hybrid DFT (HSE06) run on TaP (I41md) finished: E_f = -1.10 eV atom⁻¹